formula; case; theory; remark; IR band intensity per simulation cell (electric field along the surface normal) [km/mol]
α-cristobalite SiO2(101) with a single-silanol density of 4.9 nm⁻²; "band of the rock of OH2 bonded to La (mixed with the wag of OH2 bonded to La; one mode per cell) at the reacting site before the step La-O-H* + HfCl4 → La-O-HfCl3* + HCl (earlier: LaCp3 binds at O-H and loses Cp as CpH, then H2O replaces the grafted group's Cp with OH, releasing CpH (twice)), 1.6 nm² surface cell"; r2SCAN+rVV10; "not checked against measurements; other bonds also changed, which the equation doesn't show; less sure, as it couples to atoms that were held"; 52